Simulation summary

the reaction AlH2(acac)* → AlH(acac)* + H* on Al-terminated Ni2Al3(10-11) (acac: acetylacetonate) was studied in optB88-vdW//rev-vdW-DF2 (remark: this method puts whole depositions too far uphill; a bond is so stretched that an adsorbate may be little more than its pieces), where its reaction energy with each species adsorbed separately equals -0.06 eV.
Al(N,N'-dimethylacetamidinate)(C₂H₅)₂ on Al-terminated NiAl(100) (Me-amd: N,N'-dimethylacetamidinate) was studied in detailed balance with unit sticking on r2SCAN+rVV10//rev-vdW-DF2 (remark: the same calculation in rev-vdW-DF2 missed its lab check on binding energies; a bond is so stretched that an adsorbate may be little more than its pieces), where its log10(kd/s⁻¹) for desorption at 200 °C equals -14.7, its log10(kd/s⁻¹) for desorption at 300 °C equals -8.2 and its log10(kd/s⁻¹) for desorption at 400 °C equals -3.7.
A Mg-on-Si substitution adjacent to a P-on-Si substitution (Mg_Si–P_Si) in 4H-silicon carbide in No. 186 (most stable configuration of each charge state) was studied in DFT (r2SCAN) (remark: not checked against measurements), where its acceptor ionization energy (-1/0) equals 0.57 eV, its linear pressure coefficient of ε(0/-1) − E_VBM equals 1 meV/GPa and its rate of change with pressure of EC − ET for the (0/-1) level equals 1 meV/GPa.
A C atom (in C3H9Si; bonded to 3 H and Si; one of 3 alike) of the adsorbed product of the step SiMe3(NMe2) → SiMe3* + NMe2* on adsorbate-free Rh (111) facet (θ = 1.01 nm⁻²) was studied in r2SCAN+rVV10 (remark: the product may have lower forms), where its d_min(C–H) equals 1.09 Å, its maximum C–H bond length equals 1.10 Å, its r(C-Si) equals 1.89 Å and its z coordinate relative to the highest non-hydrogen atom of the slab without adsorbate equals 3.1 Å.
Within r2SCAN+rVV10, layered hexagonal (held flat) AlN with Mg on 25% of the cation sites and Zr on 25% of the cation sites, with the dopants filling adjacent basal planes in turn (Al₂₄Mg₁₂Zr₁₂N₄₈ periodic cell, no epitaxial constraint, relaxed lattice) is found to have a mean qB(Mg) of 1.71 e, a mean qB(Zr) of 2.30 e, a mean qB(Al) of 2.50 e and a mean qB(N) of -2.25 e.
the clean Ru(101̄0) surface after uptake of 8.7 Cl atoms/nm² (cell area 0.92 nm²) was studied in r2SCAN+rVV10 (remark: from a provisional projection; r2SCAN+rVV10's magnetism here may be an artefact), where its bond-averaged Cl-Ru ICOHP for added Cl atoms with Ru coordination number 3 equals -1.79 eV and its ⟨ICOBI⟩(Cl–Ru), added Cl, CN_Ru = 3 equals 0.25.
Within B3LYP-D4/C-PCM, the second transition state in the aqueous oxidation of the Si-H bond of Si(SiH3)(SnH3)(OH)-H (a cluster model of SiGeSn) by peracetic acid (3 further explicit waters, etchant at 1 mol/L, multistep oxidation; at this point: 2 H transfers) is found to have a Si–H_LG distance (LG: leaving group) of 1.489 Å and an absolute value of the imaginary frequency of 525 1/cm.
Y-doped antipolar orthorhombic Pbca ZrO₂ with 12.5% Y on the cation sites and 3.12% charge-compensating O vacancies on the O sites (film constrained in plane to the (001) net of the polar phase, biaxially strained by 0%, own lowest-energy orientation, alloy modeled by one Zr₂₈Y₄O₆₂ SQS) was studied in DFT (LDA) (remark: not checked against measurements; a more distorted form of the stress-free polar phase is lower), where its energy relative to the polar orthorhombic Pca2_1 film equals -19.5 meV per formula unit.